Sr2AgZn2 in No. 12 by DFT (r2SCAN) → absorption of a small sphere in water (400 to 700 nm) 37 μm²/μm³, absorption of a small sphere in water (700 to 1350 nm) 4.9 μm²/μm³
NbCuSi2 in No. 129 by DFT (r2SCAN) → absorption of a small sphere in water (400 to 700 nm) 8.6 μm²/μm³, absorption of a small sphere in water (700 to 1350 nm) 3.1 μm²/μm³
ZrTaCo2Ir2Zn2 in No. 115 by DFT (r2SCAN) → absorption of a small sphere in water (400 to 700 nm) 10 μm²/μm³, absorption of a small sphere in water (700 to 1350 nm) 5.3 μm²/μm³
TiNbCu in P4/nmm by DFT (r2SCAN) → absorption of a small sphere in water (400 to 700 nm) 13 μm²/μm³, absorption of a small sphere in water (700 to 1350 nm) 3.8 μm²/μm³
NiGa in No. 12 by DFT (r2SCAN) → absorption of a small sphere in water (400 to 700 nm) 20 μm²/μm³, absorption of a small sphere in water (700 to 1350 nm) 5.9 μm²/μm³
HfZrCu6 in R-3 by DFT (r2SCAN) → absorption of a small sphere in water (400 to 700 nm) 13 μm²/μm³, absorption of a small sphere in water (700 to 1350 nm) 5.3 μm²/μm³
BaPtGe3 in No. 107 by DFT (r2SCAN) → absorption of a small sphere in water (400 to 700 nm) 14 μm²/μm³, absorption of a small sphere in water (700 to 1350 nm) 6.0 μm²/μm³
ZrV6Ge6 in No. 191 by DFT (r2SCAN) → absorption of a small sphere in water (400 to 700 nm) 13 μm²/μm³, absorption of a small sphere in water (700 to 1350 nm) 4.8 μm²/μm³
Y2IrPd in P4/mmm by DFT (r2SCAN) → absorption of a small sphere in water (400 to 700 nm) 24 μm²/μm³, absorption of a small sphere in water (700 to 1350 nm) 5.9 μm²/μm³
Ca2Rh12Si7 in No. 147 by DFT (r2SCAN) → absorption of a small sphere in water (400 to 700 nm) 17 μm²/μm³, absorption of a small sphere in water (700 to 1350 nm) 4.6 μm²/μm³
Ag2Au9Sb in No. 123 by DFT (r2SCAN) → absorption of a small sphere in water (400 to 700 nm) 23 μm²/μm³, absorption of a small sphere in water (700 to 1350 nm) 2.6 μm²/μm³
Ag5Au7 in No. 12 by DFT (r2SCAN) → absorption of a small sphere in water (400 to 700 nm) 38 μm²/μm³, absorption of a small sphere in water (700 to 1350 nm) 0.86 μm²/μm³
Ta5Pt3 in No. 65 by DFT (r2SCAN) → absorption of a small sphere in water (400 to 700 nm) 15 μm²/μm³, absorption of a small sphere in water (700 to 1350 nm) 3.5 μm²/μm³
Y2Pd5Cu5 in No. 47 by DFT (r2SCAN) → absorption of a small sphere in water (400 to 700 nm) 19 μm²/μm³, absorption of a small sphere in water (700 to 1350 nm) 5.2 μm²/μm³
Y5ZrRh6 in Immm by DFT (r2SCAN) → absorption of a small sphere in water (400 to 700 nm) 21 μm²/μm³, absorption of a small sphere in water (700 to 1350 nm) 6.4 μm²/μm³
Zr4SnC2Bi in P-6m2 by DFT (r2SCAN) → absorption of a small sphere in water (400 to 700 nm) 16 μm²/μm³, absorption of a small sphere in water (700 to 1350 nm) 6.3 μm²/μm³
BaLaCu10 in No. 47 by DFT (r2SCAN) → absorption of a small sphere in water (400 to 700 nm) 25 μm²/μm³, absorption of a small sphere in water (700 to 1350 nm) 4.4 μm²/μm³
Ca3Cu2In9 in No. 71 by DFT (r2SCAN) → absorption of a small sphere in water (400 to 700 nm) 12 μm²/μm³, absorption of a small sphere in water (700 to 1350 nm) 4.1 μm²/μm³
Ni2ZnGa in No. 123 by DFT (r2SCAN) → absorption of a small sphere in water (400 to 700 nm) 27 μm²/μm³, absorption of a small sphere in water (700 to 1350 nm) 7.1 μm²/μm³
Ag5In in Amm2 by DFT (r2SCAN) → absorption of a small sphere in water (400 to 700 nm) 17 μm²/μm³, absorption of a small sphere in water (700 to 1350 nm) 1.8 μm²/μm³
DyAl in No. 57 by DFT (r2SCAN) → absorption of a small sphere in water (400 to 700 nm) 17 μm²/μm³, absorption of a small sphere in water (700 to 1350 nm) 4.6 μm²/μm³
Ni2RhPt in No. 139 by DFT (r2SCAN) → absorption of a small sphere in water (400 to 700 nm) 12 μm²/μm³, absorption of a small sphere in water (700 to 1350 nm) 2.8 μm²/μm³
Mg4Al3 in No. 176 by DFT (r2SCAN) → absorption of a small sphere in water (400 to 700 nm) 4.4 μm²/μm³, absorption of a small sphere in water (700 to 1350 nm) 1.1 μm²/μm³
Ti2MoPt in No. 225 by DFT (r2SCAN) → absorption of a small sphere in water (400 to 700 nm) 7.5 μm²/μm³, absorption of a small sphere in water (700 to 1350 nm) 2.9 μm²/μm³
HfTiFe2 in No. 225 by DFT (r2SCAN) → absorption of a small sphere in water (400 to 700 nm) 7.6 μm²/μm³, absorption of a small sphere in water (700 to 1350 nm) 3.2 μm²/μm³
Ca2Pt4Ge3 in No. 64 by DFT (r2SCAN) → absorption of a small sphere in water (400 to 700 nm) 22 μm²/μm³, absorption of a small sphere in water (700 to 1350 nm) 5.6 μm²/μm³
CeCo4B4 in P42/nmc by DFT (r2SCAN) → absorption of a small sphere in water (400 to 700 nm) 13 μm²/μm³, absorption of a small sphere in water (700 to 1350 nm) 3.3 μm²/μm³
Ca3YHf2As6 in No. 12 by DFT (r2SCAN) → absorption of a small sphere in water (400 to 700 nm) 18 μm²/μm³, absorption of a small sphere in water (700 to 1350 nm) 5.8 μm²/μm³
SrPt2ZnGa in No. 119 by DFT (r2SCAN) → absorption of a small sphere in water (400 to 700 nm) 21 μm²/μm³, absorption of a small sphere in water (700 to 1350 nm) 6.8 μm²/μm³
Sc2Hf2Rh3 in No. 166 by DFT (r2SCAN) → absorption of a small sphere in water (400 to 700 nm) 17 μm²/μm³, absorption of a small sphere in water (700 to 1350 nm) 5.1 μm²/μm³
Ba2PdZn3Ge4 in No. 115 by DFT (r2SCAN) → absorption of a small sphere in water (400 to 700 nm) 17 μm²/μm³, absorption of a small sphere in water (700 to 1350 nm) 7.4 μm²/μm³
Ba6Ag16N in No. 229 by DFT (r2SCAN) → absorption of a small sphere in water (400 to 700 nm) 34 μm²/μm³, absorption of a small sphere in water (700 to 1350 nm) 6.3 μm²/μm³